We ran ωB97X-D3(BJ) on the product-side complex on the gas-phase ligand-exchange pathway from PtH(CH$_3$)(CO)$_2$ + AlH$_3$ to PtH$_2$(CO)$_2$ + AlH$_2$(CH$_3$) (total electron spin 0) and found that its entropy difference ΔS vs. free reactants (298 K, 1 bar) is -151.8 J/(mol K), its length of the additional Pt-Al bond between the two reactants is 2.52 Å, its Pt-Al Mayer bond order (extra bond between the reactants) is 0.38, its length of the additional Pt-H bond between the two reactants is 1.75 Å, its Pt-H Mayer bond order (extra bond between the reactants) is 0.48 and its net Hirshfeld charge on the first reactant moiety is 0.05 e.
We ran LDA on tetragonal HfO$_2$ (P42/nmc) doped with nitrogen on 3.12% of the anion sites, charge-balanced by oxygen vacancies on 1.56% of the O sites (pseudomorphic to the polar phase's (001) plane biaxially strained by 0%, adopting its own minimum-energy orientation, Hf$_{32}$O$_{61}$N$_2$ cell) (remark: not checked against measurements; the tetragonal cell is distorted, and is tetragonal only on average) and found that its shortest axis of the pseudocubic unit cell is 4.980 Å, its intermediate-length cell edge in the pseudocubic setting is 5.036 Å and its longest pseudocubic lattice parameter is 5.178 Å.
We ran r2SCAN+rVV10 on m-ZrO$_2$ (P21/c) with 1.56% N and 1.56% H on the anion sublattice (relaxed lattice, Zr$_{32}$O$_{62}$NH simulation cell) and found that its monoclinic cell angle is 99.3 degrees and its V/N$_{cation}$ is 35.09 Å^3.
When an O atom (bonded to 1 In and 2 Zn at 1.87 to 2.01 Å) in amorphous In-Ga-Zn oxide (In:Ga:Zn = 2:1:2) (defect-free, quenched sample 7) is calculated with HSE06 on r2SCAN geometries (remark: such values missed their lab check; a learned potential made the glass), the electric quadrupole coupling constant C_Q of the O-17 nucleus is 5.22 MHz.
When GaAs (F-43m) with Hf on 1.56% of the Ga sites (3.4×10²⁰ cm⁻³) (periodic array of neutral dopants, at the undoped r2SCAN lattice, no spin-orbit coupling) is calculated with TASK on r2SCAN geometries (remark: not checked against measurements), the calculated center of gravity of the majority-spin in-gap impurity band relative to the valence-band maximum is 1.55 eV, the calculated lower edge of the spin-up (majority) impurity band in the bandgap relative to E$_V$ is 1.47 eV, the calculated top of the spin-up (majority) in-gap impurity band, referenced to the valence band top is 1.57 eV, the fractional occupancy f of the majority-spin impurity band within the gap is 70 %, the fraction of the majority-spin in-gap impurity band localized on Hf is 63 % and the combined contribution of the sites adjacent to the Hf dopant to the spin-majority defect band in the gap is 4 %.
When an O vacancy (charge 0; 1.5 Å into the amorphous HfO2 from the SiO2/HfO2 interface nearest the channel's upper face; nearest its centre are Hf at 1.9 Å, Hf at 2.0 Å and Hf at 2.0 Å) in a stack of HfO$_2$ on Si(110) with an interfacial SiO$_2$ layer is calculated with PBEsol on HSE06 geometries (remark: atoms' shifts narrowly missed their lab check; one small model of the interface), the defect-induced chemical shift of the oxygen 1s binding energy (initial state, one atom, 2nd highest value among 3 environments at 2.6 Å from the defect centre) is 0.04 eV, the defect-induced O 1s BE shift without final-state effects (one atom 2.6 Å from the defect center, maximum signed value of the 3 site types there) is 0.23 eV, the initial-state shift in the 1s binding energy of one oxygen atom caused by the defect centered 2.7 Å away is 0.09 eV, the initial-state shift in the 1s binding energy of one oxygen atom caused by the defect centered 2.8 Å away is 0.17 eV, the initial-state shift in the 1s binding energy of one oxygen atom caused by the defect centered 2.9 Å away is 0.14 eV and the initial-state shift in the 1s binding energy of one oxygen atom caused by the defect centered 3.2 Å away is -0.01 eV.
When interstitial H in a non-crystalline In-Sn-Zn mixed oxide (In:Sn:Zn = 1:1:1 by moles of metal) (hydroxyl form, q = -1, O bound to Sn/Zn at 2.00/2.10 Å, next-closest O to H 1.56 Å away) is calculated with r²SCAN (remark: a learned potential made the glass; this method's wavenumbers just missed their lab check), the harmonic O–H bond-stretching wavenumber is 3127 cm-1, the length of the O–H bond is 0.991 Å and the Bader charge on H is 0.61 e.
We ran PBEsol on HSE06 geometries on a Zn dopant on a B site in cubic boron nitride (charge +1, spin 1, about C3v symmetry, nucleus: B with 4 N at 1.54 to 1.57 Å, 1.54 Å from the atom with the most spin, mean of 6 alike) and found that its isotropic component of the boron-11 hyperfine interaction is -3.48 MHz, its axial part b of the boron-11 hyperfine tensor (where A∥ = a + 2b) is 0.62 MHz, its ¹¹B quadrupolar coupling constant C$_Q$ is 0.21 MHz and its net spin within the atom's Voronoi cell is 0.005 electrons.
We ran HSE06-D3(BJ) on r2SCAN+rVV10 geometries on a two-layer MoSSe stack with atomic planes Se, Mo, S, S, Mo, Se from bottom to top, under interlayer sliding from AbA BcB into AbA CaC stacking (out-of-plane pressure of 8 GPa, stacking labeled bottom to top, anions in uppercase) (remark: not checked against measurements) and found that its shift in the vacuum electrostatic potential step, Δ(V$_{above}$ − V$_{below}$) is 299.3 mV and its switchable 2D polarization (half the absolute change in out-of-plane dipole moment per unit area) is 1.325 pC/m.
We ran B3LYP-D4/C-PCM on aqueous-phase Si–H scission of SiH$_2$(OH)-H by HF (explicit solvation by 3 further H2O, 1 mol dm⁻³ etchant, by an associative mechanism) (remark: this method missed its lab check) and found that its rise in G at 25 °C evaluated between the same two points as the ωB97M-V barrier is 74.2 kJ/mol.
When the oxidative attack of the ClO⁻ ion in water on the Si–Si bond of Si(OH)$_2$-Si at a (100)-type edge of the hydrogen-terminated Si10 cage model of silicon (one-step oxidation, [etchant] = 1 M, 3 extra explicit H2O) is calculated with B3LYP-D4/C-PCM (remark: this method missed its lab check; only the oxidant's O transfer was searched, and its Cl transfer may be much faster), the rise in G at 25 °C evaluated between the same two points as the ωB97M-V barrier is 45.6 kJ/mol.
We ran HSE06 on r2SCAN geometries on an O atom (bonded to 3 Ga; 3.18 Å from the defect) at an O vacancy with two H 3.5 and 4.1 Å away (charge 0; as two H on metals; the missing O was bonded to 1 In and 2 Ga; the metals nearest to the vacant site are Ga at 2.0 Å, In at 2.0 Å, Ga at 2.3 Å, In at 3.0 Å and In at 3.5 Å) in amorphous In-Ga mixed oxide with a molar In-to-Ga ratio of 1:2 (remark: such values missed their lab check; a learned potential made the glass) and found that its electric quadrupole coupling constant C_Q of the O-17 nucleus is 6.53 MHz.